First-principles data

monoclinic hafnia in P2_1/c, substitutional iridium impurity at the hafnium site (Ir_Hf), N↑ − N↓ equivalent to 3 μB at q = +2 and 2 μB at q = +1, higher-lying local minimum at q = +1
functional: DD-r²SCAN + one-dimensional multiphonon theory with HSE06 coupling
remark: the spin is unsure; the carrier changes its orbital on the way; the host also self-traps holes; such values missed their lab check badly, and real capture can be far faster
direct MPE hole capture cross section at 300 K (initial charge +1): 4.7e-19 cm²

4H-silicon carbide, substitutional scandium impurity at the silicon site (Sc_Si), at the k site of Si, total magnetic moment 1 μ_B for q = 0 and 0 μ_B for q = -1
functional: DD-r²SCAN + one-dimensional multiphonon theory with HSE06 coupling
remark: from an extrapolated curve; near or past the s-wave limit, so it only shows fast capture; such values missed their lab check badly, and real capture can be far faster
direct MPE hole capture cross section at 300 K (initial charge -1): 6.6e-14 cm²